DFT results

DFT-r2SCAN gives Pt8Sn (space group I4/mmm) (-1.6% biaxial strain in the (110) plane) a density of states within about 0.2 eV of the Fermi level of 0.955 states/eV per atom, an energy relative to the unstrained cell of 6.187 meV/atom and a mean in-plane stress, positive in tension of -3.906 GPa.

OFR2 gives NiPO₄ (nickel(III) phosphate) (space group No. 109) a net moment of 0.2 μB per atom.

PBEsol+SOC gives GdNi₂P₂ (space group No. 139) (under uniaxial strain of -1.6% in the [100] direction) a net moment of 1.4 μB per atom.

DFT-PBEsol gives Li2AgTaSeS3 (space group P1) a volume of 25 Å³ per atom.

DFT-r2SCAN gives Cd₂STe (space group No. 160) (R3m ordering, 50% unlike pairs) an energy relative to the R3m order with 25% unlike pairs of 2.695 meV/atom.

DFT-HSE06 predicts that TaV3Au8 (space group Immm) has a net moment of 0.5 μB per atom.

DFT (LDA) gives Rh2CoSi (space group I4/mmm) a magnetocrystalline anisotropy per volume (positive for an easy axis) of -2.385 MJ/m³, an orbital moment of the most magnetic element of 0.100 μB, a Poisson's ratio (Hill average) of 0.342, a longitudinal speed of sound in a polycrystal of 6.221 km/s, a transverse speed of sound in a polycrystal of 3.052 km/s and an elastic Debye temperature of 445.6 K.

DFT-HSE06 gives HgZn₅Se₂Te₄ (space group No. 156) a calculated band gap of 0.8 eV.

rVV10 gives C₁₈H₁₄O₂Se₂ (space group No. 2) (at 1 GPa) (remark: without LO-TO splitting) a top optical phonon of 3117 cm⁻¹.

DFT-r2SCAN predicts that Mn3AuN (space group P-4m2) (+1.5% biaxial strain in the (110) plane) has a strain normal to the (110) plane of -1.116 %.

r²SCAN+rVV10 gives W₄SeTe₇ (space group No. 6) (under uniaxial strain of +1.6% in the [100] direction) a hole mass (harmonic mean over directions) of 1.174 m_e, an energy relative to the unstrained cell of 2.614 meV/atom and a uniaxial stress, positive in tension of 2.085 GPa.

DFT-PBEsol gives YSc4GaN6 (space group P2/m) (+1.5% uniaxial strain along [100]) a calculated band gap of 0.2 eV.

optB88-vdW gives BiO₂ (bismuth dioxide) (space group No. 141) a density of states within about 0.4 eV of the Fermi level of 0.326 states/eV per atom and an energy relative to the rutile structure of 59.13 meV/atom.

DFT-PBEsol gives SnHg₃S₄ (space group No. 25) a mean electron mass of 0.35 electron masses.

MACE-MPA-0 (machine-learned potential) predicts that Mg3Pd4Cd2 (space group P-3m1) has an energy of formation of -0.5 eV per atom.

SCAN+rVV10 gives HfPt₂Se₄Te₂ (space group No. 8) (under biaxial strain of -2% in the (001) plane) a density of states within about 0.2 eV of the Fermi level of 0.160 states/eV per atom.

DFT-r2SCAN gives Sc2In3Al2N7 (space group I4mm) (on the lattice of Sc2In3Ga2N7) a mean distance to the nearest neighbour of 2.160 Å and a mean distance from the Al site to its 6 nearest neighbours of 2.220 Å.

DFT-PBEsol gives Mn₄GaAlN₂ (space group No. 187) (in the Ti₄GaAlN₂ lattice) a net moment of 1.1 μB per atom.

r²SCAN0 gives WAlO₄ (space group No. 12) (under biaxial strain of +1.2% in the (001) plane) a calculated smallest direct gap of 3.348 eV.

PET-OMat-S+D3(BJ) (machine-learned potential) gives Xe (space group P63/mmc) (at 1.5 GPa) an elastic constant C44 of 3.13 GPa and a Poisson's ratio (Hill average) of 0.343.

PBEsol+DMFT predicts that Co2Cu3In5 (space group P3m1) (at 8 GPa) has a largest lasting moment of a d shell in the paramagnet of 0.646 μB, a largest instantaneous moment of a d shell of 1.533 μB and a mass enhancement of the quasiparticles of 2.021.

DFT (LDA) predicts that C₂N₂Te₃ (space group No. 62) (under biaxial strain of +3.6% in the (100) plane) has a calculated smallest direct gap of 1.395 eV.

DFT-r2SCAN predicts that Zr5TaSi4 (space group P4/m) has a density of states within about 0.2 eV of the Fermi level of 0.594 states/eV per atom.

DFT-HSE06 predicts that Pb8S5Se3 (space group C2/m) (C2/m order with 46% unlike pairs) (remark: doubtful: it includes the strain energy of another functional's geometry) has an energy relative to the Cm order with 42% unlike pairs of -0.842 meV/atom.